First-principles data

crystal, space group, system, functional, remark, result
a-Ga-Zn-O (cation ratio Ga:Zn = 2:1), -, "O atom (bonded to 2 Ga and 1 Zn; 2.86 Å from the defect) at interstitial H (charge -1; as H on metal; nearest metals Ga at 1.6 Å, Ga at 1.9 Å, Ga at 2.6 Å, Zn at 2.7 Å and Zn at 3.2 Å)", LAK on r2SCAN geometries, such values missed their lab check; a learned potential made the glass; usually not the lowest form at this charge, ¹⁷O quadrupole coupling constant (C_Q) 2.91 MHz
ZB GaAs, -, "B-for-As substitution (B_As), N_defect = 1e20 cm^-3, charge state -2, free-carrier scattering omitted", PBEsol (partly with r2SCAN force constants) + T-matrix and Boltzmann transport, the same calculation in r2SCAN missed its lab check on dopants that give free carriers; the defect's scattering is probably a little low, mode-averaged phonon-defect scattering rate at ν = 0.5 THz 0.016 ns⁻¹; mode-averaged phonon-defect scattering rate at ν = 1 THz 0.30 ns⁻¹; mode-averaged phonon-defect scattering rate at ν = 1.5 THz 2.6 ns⁻¹; mode-averaged phonon-defect scattering rate at ν = 2 THz 17 ns⁻¹; mode-averaged phonon-defect scattering rate at ν = 3 THz 61 ns⁻¹; mode-averaged phonon-defect scattering rate at ν = 4 THz 16 ns⁻¹
monoclinic HfO2, P21/c, "Ti-for-Hf substitution (Ti_Hf), net spin moment: 1 μB for charge -1, 2 μB for charge -2", HISS, such values missed their lab check, "Franck–Condon shift d_FC in charge state -1, from the geometry of charge state -2 1.05 eV; Huang–Rhys S of the final charge state -1 after a vertical transition at the geometry of charge state -2 17; effective phonon energy at charge -1, -1/-2 configuration coordinate 56 meV; Franck–Condon shift d_FC in charge state -2, from the geometry of charge state -1 1.00 eV; Huang–Rhys S of the final charge state -2 after a vertical transition at the geometry of charge state -1 17; effective phonon energy at charge -2, -1/-2 configuration coordinate 52 meV"
alpha-Al2O3, -, "Bi dopant on an Al site, lowest formation energy configuration for each q", r2SCAN, not checked against measurements, "relaxation volume in charge state +2 with the Fermi level at the valence band maximum 14.2 Å3; defect relaxation volume in charge state +2 at E_F = E_CBM 30.1 Å3; linear strain dependence of the formation energy under in-plane biaxial tension on (001), defect charge +2, Fermi level pinned at the valence band edge -215 meV/%; ∂E_form/∂ε for [100] uniaxial loading with free lateral relaxation, tensile strain positive, charge +2, Fermi energy at the VBM -76 meV/%"